DFT results

We ran PBE+D3(BJ) on WMo3S8 (space group #25) ([100]–[010] shear strain: +1.8%) (remark: without LO-TO splitting) and found that its maximum zone-center phonon frequency (no LO-TO splitting) is 467 cm⁻¹. We ran rVV10 on Hf3ZrS8 (space group P-3m1) (on the lattice of Hf3TiS8) and found that its m_h* (harmonic average over directions) is 0.621 m_0. We ran MS2 on a two-dimensional crystal of GaSe and found that its conduction band minimum below the vacuum level is 3.54 eV. When HfSn3O8 (space group #47) (under 6 GPa pressure) is calculated with DFT-PBEsol, the distance from oxygen to the furthest atom in its first coordination sphere is 2.192 Å and the dilatation ΔV/V is -2.487 %.